Calculated properties

amorphous phase of As2Se3, reaction Se-Se + H2 → Se-H + H-Se of one molecule with one Se-Se bond, at one 2.37 Å bond picked for a low product, with the attacked Se bonded to 1 Se and 1 As, and the leaving Se to 1 Se and 1 As at an angle of 97° to the bond, at the transition state; r2SCAN+rVV10 (remark: a learned potential made the glass; other bonds change too); imaginary frequency ωi of the unstable mode in an otherwise rigid glass 313 1/cm; distance between the attacked and leaving Se atoms 3.67 angstrom; d(Se–H) between the attacked atom and the attacking atom from the molecule 1.97 angstrom; r(attacking H···transferred H) 0.84 angstrom; distance d(Se–H) between the leaving and transferred atoms 1.97 angstrom
OSG (SiCOH) with one methyl group per three Si atoms (modeled as Si30C10O55H30), reaction Si-O + HBr → Si-Br + H-O of one molecule with one Si-O bond, at the TS for a typical Si–O bond with length 1.63 Å and Si–O–Si angle 144°, attacked Si having 3 O and 1 C neighbors, leaving O having 2 Si; r2SCAN+rVV10 (remark: the glass is a bond-switching model; the attacked bond doesn't fully break; a higher saddle may lie on the way); imaginary frequency ωi of the unstable mode in an otherwise rigid glass 64 1/cm; distance between the attacked Si and the leaving O 1.83 angstrom; r(Si_attacked–Br_molecule) 2.74 angstrom; Br–H distance (Br from the molecule, H the transferred atom) 2.59 angstrom; distance d(O–H) between the leaving and transferred atoms 0.99 angstrom
amorphous hydrogenated silicon-rich nitride (SiN:H) with 13 atomic percent hydrogen (simulation cell Si52N56H16), reaction Si-H + H2 → Si-H + H2 of one molecule with one Si-H bond, at one 1.49 Å bond picked for a low transition state, with the attacked Si bonded to 1 H, 2 N and 1 Si, and the leaving H to 1 Si, at the transition state; r2SCAN+rVV10 (remark: the glass is a bond-switching model; other bonds change too); imaginary frequency ωi of the unstable mode in an otherwise rigid glass 1245 1/cm; distance between the attacked Si and the leaving H 1.69 angstrom; d(Si–H) between the attacked atom and the attacking atom from the molecule 1.71 angstrom; r(attacking H···transferred H) 1.01 angstrom; H···H separation (leaving atom to transferred atom) 1.12 angstrom
hydrogenated amorphous carbon (a-C:H) with 36% H (modelled as C96H54), reaction C-C + HBr → C-Br + H-C of one molecule with one C-C bond, at one 1.58 Å bond picked for a low transition state, with the attacked C bonded to 1 H and 2 C, and the leaving C to 4 C at angles of 91°, 113° and 133° to the bond, at the transition state; r2SCAN+rVV10 (remark: the glass is a bond-switching model; the highest of 2 saddles); imaginary frequency ωi of the unstable mode in an otherwise rigid glass 890 1/cm; distance between the attacked and leaving C atoms 1.59 angstrom; r(C_attacked–Br_molecule) 3.14 angstrom; Br–H distance (Br from the molecule, H the transferred atom) 1.66 angstrom; distance d(C–H) between the leaving and transferred atoms 2.81 angstrom
amorphous GeS2, reaction S-S + HCl → S-Cl + H-S of one molecule with one S-S bond, at one 2.06 Å bond picked for a low product, with the attacked S bonded to 1 S and 1 Ge, and the leaving S to 1 S and 1 Ge at an angle of 114° to the bond, at the transition state; r2SCAN+rVV10 (remark: a learned potential made the glass); imaginary frequency ωi of the unstable mode in an otherwise rigid glass 25 1/cm; distance between the attacked and leaving S atoms 2.05 angstrom; r(S_attacked–Cl_molecule) 2.69 angstrom; Cl–H distance (Cl from the molecule, H the transferred atom) 2.85 angstrom; distance d(S–H) between the leaving and transferred atoms 1.38 angstrom